MgSiS3, two-dimensional crystal by PET-OMat-S (machine-learned potential) (remark: doubtful: it includes the strain energy of another functional's geometry) -> formation energy from the elements -0.56 eV/atom
Ge2SbAlTe5 in No. 156, at 0.5 GPa by rev-vdW-DF2 -> calculated VBM–CBM gap 0.00 eV
Ba2MnHgS4 in No. 123, spins alternating (001) planes by HSE03 -> calculated VBM–CBM gap 0.00 eV
MgCd2ZnTe4 in No. 156 by DFT (PBE) -> directionally averaged hole effective mass (harmonic mean) 0.248 mₑ